DFT results

formula & space group & system & method & WF [eV] \\
\hline
SrLa$_{5}$In$_{6}$ & Immm & (1 0 0) facet, film 8.3 angstroms in thickness & BLYP & 2.4 \\